hexagonal Ba$_{3}$CrSe$_{5}$ (P6$_{3}$/mcm) by r²SCAN => ρ$_{calc}$ 5.64 g cm⁻³, ΔE vs. competing phases 53 meV per atom, cohesive energy (E$_{coh}$) 4.26 eV per atom, electronic density of states at the Fermi level N(E$_{F}$) 0.07 per eV per atom
tetragonal Sr$_{3}$Ru$_{2}$O$_{7}$ by r²SCAN => ρ$_{calc}$ 6.08 g cm⁻³, ΔE vs. competing phases 6 meV per atom, cohesive energy (E$_{coh}$) 5.38 eV per atom, electronic density of states at the Fermi level N(E$_{F}$) 0.18 per eV per atom
Ba3ZnNb2O9 (P-3m1) by r²SCAN => ρ$_{calc}$ 6.49 g cm⁻³, ΔE vs. competing phases -24 meV per atom, cohesive energy (E$_{coh}$) 6.06 eV per atom [expt.: density 6.511 g/cm³ (1:2 ordered hexagonal perovskite, theoretical density from lattice parameters)]
tetragonal Ag$_{3}$Hg$_{2}$In$_{3}$Te$_{8}$ (P$\bar{4}$) by r2SCAN+rVV10 => ρ$_{calc}$ 6.43 g cm⁻³, ΔE vs. competing phases 3 meV per atom, cohesive energy (E$_{coh}$) 2.72 eV per atom
Lu3SbO7 (Cmcm) by r²SCAN => ρ$_{calc}$ 9.08 g cm⁻³, ΔE vs. competing phases -27 meV per atom, cohesive energy (E$_{coh}$) 6.42 eV per atom
chalcopyrite MgSiP2 (I-42d) by r2SCAN+rVV10 => ρ$_{calc}$ 2.29 g cm⁻³, ΔE vs. competing phases -78 meV per atom, cohesive energy (E$_{coh}$) 3.95 eV per atom [expt.: density 2.296 g/cm³ (chalcopyrite, X-ray)]
In7AlAs8 (F-43m) by r²SCAN => ρ$_{calc}$ 5.35 g cm⁻³, ΔE vs. competing phases 10 meV per atom, cohesive energy (E$_{coh}$) 3.12 eV per atom
hexagonal CaAuAs (P6$_{3}$/mmc) by r²SCAN => ρ$_{calc}$ 7.72 g cm⁻³, ΔE vs. competing phases -125 meV per atom, cohesive energy (E$_{coh}$) 3.78 eV per atom, electronic density of states at the Fermi level N(E$_{F}$) 0.03 per eV per atom